We ran r2SCAN on NaAgV$_2$O$_4$F$_4$ in P2/c, #13 and found that its hole effective mass along c is 9.9 m_0 and its m$_h$* along b is 37 m_0.

When ZnVSF$_5$ in P$\bar{1}$, #2 is calculated with r2SCAN+U, the effective mass of holes in the [110] direction is 5.2 m_0.